Computed values

| compound | space group | theory | result |
|---|---|---|---|
| YBi | P6<sub>3</sub>/mmc | r2SCAN+rVV10 | free-carrier plasma energy without interband screening 1.83 eV; minimum unscreened plasma energy over polarizations 1.55 eV; first (lowest) plasmon energy 12.75 eV; solar absorptance α<sub>s</sub> (opaque) 60 %; luminous transmittance of a 10 nm thick film 33 %; spectral extent of optical hyperbolicity 0.00 eV |
| CaLa<sub>2</sub>N | R-3m | r2SCAN+rVV10 | free-carrier plasma energy without interband screening 1.59 eV; minimum unscreened plasma energy over polarizations 1.13 eV; first (lowest) plasmon energy 10.96 eV; negative of the ratio of the real to the imaginary part of the permittivity at 633 nm 0.68; solar absorptance α<sub>s</sub> (opaque) 49 %; luminous transmittance of a 10 nm thick film 60 % |
| Y<sub>3</sub>Cu<sub>2</sub>In<sub>3</sub> | P-62m | r²SCAN | free-carrier plasma energy without interband screening 4.13 eV; minimum unscreened plasma energy over polarizations 3.16 eV; first (lowest) plasmon energy 12.72 eV; negative of the ratio of the real to the imaginary part of the permittivity at 633 nm 0.42; solar absorptance α<sub>s</sub> (opaque) 41 %; luminous transmittance of a 10 nm thick film 31 % |
| Mg<sub>2</sub>HfPd<sub>3</sub> | Cmmm | r²SCAN | free-carrier plasma energy without interband screening 5.27 eV; minimum unscreened plasma energy over polarizations 5.10 eV; first (lowest) plasmon energy 12.29 eV; negative of the ratio of the real to the imaginary part of the permittivity at 633 nm 0.75; solar absorptance α<sub>s</sub> (opaque) 36 %; luminous transmittance of a 10 nm thick film 44 % |
| TaVSn | I4mm | r²SCAN | free-carrier plasma energy without interband screening 3.65 eV; minimum unscreened plasma energy over polarizations 3.54 eV; first (lowest) plasmon energy 18.38 eV; solar absorptance α<sub>s</sub> (opaque) 45 %; luminous transmittance of a 10 nm thick film 18 %; spectral extent of optical hyperbolicity 0.00 eV |
| Ti<sub>6</sub>Bi<sub>2</sub>N | P-3m1 | r²SCAN | free-carrier plasma energy without interband screening 2.19 eV; minimum unscreened plasma energy over polarizations 2.02 eV; first (lowest) plasmon energy 17.18 eV; solar absorptance α<sub>s</sub> (opaque) 45 %; luminous transmittance of a 10 nm thick film 29 %; spectral extent of optical hyperbolicity 0.00 eV |
| BaPd<sub>2</sub>GaSb | P4/nmm | r²SCAN | free-carrier plasma energy without interband screening 3.92 eV; minimum unscreened plasma energy over polarizations 3.75 eV; first (lowest) plasmon energy 12.04 eV; negative of the ratio of the real to the imaginary part of the permittivity at 633 nm 0.74; solar absorptance α<sub>s</sub> (opaque) 41 %; luminous transmittance of a 10 nm thick film 48 % |
| Sc<sub>3</sub>Rh<sub>2</sub>Ge<sub>3</sub> | Cmcm | r²SCAN | free-carrier plasma energy without interband screening 2.42 eV; minimum unscreened plasma energy over polarizations 1.93 eV; first (lowest) plasmon energy 17.25 eV; solar absorptance α<sub>s</sub> (opaque) 49 %; luminous transmittance of a 10 nm thick film 29 %; spectral extent of optical hyperbolicity 0.00 eV |